low-density amorphous InGaZnO4 (5.53 g/cm³), O atom (of a hydroxyl; neighbours Ga at 1.87 Å (which has 4 O), In at 2.24 Å (6 O); H at 1.019 Å; 1.02 Å from the defect) at interstitial H (charge -1; as a hydroxyl; nearest metals Ga at 2.2 Å, Zn at 2.4 Å, In at 2.7 Å, Ga at 2.8 Å and Zn at 2.9 Å) by DFT-r2SCAN (remark: not checked against measurements; a learned potential made the glass; metals trap two of the electrons, and in HSE06 such forms are almost never as stable as charge +1; includes a lasting rearrangement of the glass; without the cell's charged background, about 0.2 eV higher per unit of positive charge; with the core hole its sign may differ) → initial-state O 1s core-level binding energy shift relative to the O average in the defect-free film 0.66 eV, initial-state O 1s core-level shift (CLS) from the same atom's binding energy in the pristine structure -0.21 eV